First-principles data

* Co2MoNb3 (Fmm2, No. 42): PBEsol bulk elastic modulus 232 GPa
* CoIr3Sb4Te4 (R3): PBEsol bulk elastic modulus 130 GPa
* GaZrSc2N (P4/mmm, No. 123): PBEsol bulk elastic modulus 133 GPa
* Tl3PS3 (R3m, No. 160): PBEsol bulk elastic modulus 26 GPa
* NbTaMg6N6 (Amm2, No. 38): PET-OMat-S (machine-learned potential) bulk elastic modulus 104 GPa
* In2Ga2Se3Te (R3m): SevenNet-l3i5+D3(BJ) (machine-learned potential) bulk elastic modulus 27 GPa
* BiScCd2O6 (R3, No. 146): MACE-MPA-0 (machine-learned potential) bulk elastic modulus 140 GPa
* Zn2CuTa (P4mm, No. 99): PET-OMat-S (machine-learned potential) bulk elastic modulus 120 GPa
* HfSeH2 (R3m, No. 160): LDA bulk elastic modulus 125 GPa
* CdAg2GeSe4 (I-4, No. 82): PBEsol bulk elastic modulus 56 GPa
* HfCs2Se3 (Cmcm, No. 63): PBEsol bulk elastic modulus 22 GPa
* Rb2ThSnS4 (P2/m): PET-MAD-S 1.6 (machine-learned potential) bulk elastic modulus 37 GPa
* ZnLiKSe2 (I-4m2, No. 119): PBEsol bulk elastic modulus 29 GPa
* SnHfO3 (P21/m): r²SCAN bulk elastic modulus 94 GPa
* MgSnBi2 (I-42d): PBEsol bulk elastic modulus 34 GPa
* Sn4S3Se (P4/mmm): PBEsol bulk elastic modulus 60 GPa
* AgICl6 (Fm-3m): PBEsol bulk elastic modulus 32 GPa
* TiTaSi2P2 (P4mm, No. 99): PBEsol bulk elastic modulus 168 GPa
* HfKCsF6 (P312, No. 149): PBEsol bulk elastic modulus 16 GPa
* CsIF6 (R-3, No. 148): PBEsol bulk elastic modulus 9 GPa
* Al4NP2Bi (P-4m2, No. 115): PET-MAD-S 1.6 (machine-learned potential) bulk elastic modulus 82 GPa
* LiSr2AgO4 (P4/mmm): AM05 bulk elastic modulus 92 GPa
* Y2VAsO8 (I-4m2): PET-OMAD-S (machine-learned potential) bulk elastic modulus 133 GPa
* hcp Sr (P63/mmc): LDA bulk elastic modulus 13 GPa [experiment: Sr (Fm-3m): bulk modulus 11.6 GPa (298 K, isothermal)]